Calculated properties

amorphous WO3 surface (4.1 OH nm⁻²) representing the native oxide on W compared with the amorphous SiO2 surface (4.1 OH nm⁻²), initial uptake of (2,4-dimethylpentadienyl)(ethylcyclopentadienyl)ruthenium with no inhibitor, at 10 Pa precursor; transition-state theory on rev-vdW-DF2//r2SCAN+rVV10 (no better than guessing on published processes) (remark: this method missed its lab check on sticking probabilities; first steps on ideal surfaces, not a film's selectivity; one patch of a glass that a learned potential made; the limits are for a further step that takes 1 s or no time; the slab has a lower form; this approach missed its lab check on selectivity; uptake on SiO2 is rough); lower limit of log10 of the uptake rate on oxidised W over that on SiO2 (150 °C): -1.7; upper limit of log10 of the uptake rate on oxidised W over that on SiO2 (150 °C): 7.7